Computed values

1. KPu₂Br₅ in Immm, orthorhombic: r²SCAN+rVV10 net moment 0.00 μB per atom